Q: What does HSE06 give for a Cu_{Ni} center in Sr2NiSi3 in Pmm2 (on 1 of 4 sublattice sites)?
A: The substitution energy is 0.27 eV.

Task: estimate the LDA result for a Va_{Ce}^× center in CeRu2P2 in I4/mmm (calculated in a cell of 25 atoms).
Answer: net magnetic moment of the simulation cell (spin only) 0.003 μ_B and largest atomic spin magnetic moment 0.001 μ_B